Sr3CaCl4Br4 (space group Cm) by r²SCAN+SOC (remark: doubtful: it includes the strain energy of another functional's geometry) -> energy of mixing from SrClBr and CaClBr in the P21/m structure 3.666 meV/atom